Calculated properties

Compound & Symmetry & Theory & Cell volume per atom [Å^3/atom] \\
\hline
Zr2GaC & R-3m & DFT-r2SCAN & 16.9 \\